| formula | functional | remark | energy of reaction with all species adsorbed separately [eV] |
|---|---|---|---|
| elementary step C<sub>2</sub>H<sub>2</sub>* + * → CHC* + H* on Ru(10-11) | rev-vdW-DF2 | not checked against measurements | -0.27 |
| the reaction MoOCl3* + Zn* → MoOCl2* + ZnCl* on Mo(110) | r2SCAN+rVV10//rev-vdW-DF2 | this method puts whole depositions too far uphill | 0.35 |